DFT results

r2SCAN meta-GGA gives LiVS3 in P1 an average volume per atom of 22.5 Å^3/atom.

DFT (PBEsol) predicts that Hf4N3O in Cmmm has an average volume per atom of 11.5 Å^3/atom.

DFT (PBEsol) predicts that Si3C in P3m1 (at 15 GPa) has an average volume per atom of 12.7 Å^3/atom.

r2SCAN meta-GGA gives KGaGeSe3S in P1 an average volume per atom of 28.9 Å^3/atom.